Sb₂S₃ (R3̄c, rhombohedral) (at a pressure of 1 GPa) was studied in GLLB-SC, where its electron effective mass m* equals 0.33 m₀.
Within HSE06 hybrid DFT, Li4SnS4 (I-42m) is found to have an E_form of -1.1 eV/atom.
Within DFT-LDA, 2H-BaNiO₃ (P6₃/mmc, hexagonal) (+2% isotropic strain within the (112̄0) plane) is found to have a hole effective mass mh* harmonically averaged over directions of 2.127 m₀.
Cd2In2O5 (R3m) was studied in HSE06 hybrid DFT, where its computed minimum direct band gap equals 1.596 eV.
Within HSE06 hybrid DFT, CdSnMg₂Te₄ (I4̄, tetragonal) (remark: doubtful: it includes the strain energy of another functional's geometry) is found to have an E_form of -0.6 eV/atom.
Ta₂In₃ (P4/m, tetragonal) was studied in r2SCAN meta-GGA, where its volume equals 20 Å3/atom.
CsNa₂Bi (Fm3̄m, cubic) (fixed CsNa₂Sb cell) was studied in PBEsol+D3, where its computed minimum direct band gap equals 0.387 eV.
Within HSE06 hybrid DFT, Sr₄OSe₃ (P4/mmm, tetragonal) is found to have a crystallographic density Dx of 4.481 g/cm^3, an average nearest-neighbor distance ⟨dNN⟩ of 2.829 angstrom, a unit cell dimension a of 4.323 angstrom, a c of 11.96 angstrom and an average distance from the O site to its 6 nearest neighbors of 2.907 angstrom.